N_i at the asymmetric 70° GB (10 6̄ 4̄ 1)/(8 6̄ 2̄ 9̄), hcp Ru, site ranked 3 of 130 by stability with a machine-learned interatomic potential (1 = most stable), 0.99 solute atoms/nm² by r2SCAN (remark: not checked against measurements) → ΔE_seg (reference: solute at its most stable site in bulk Ru, negative = favourable) -2.00 eV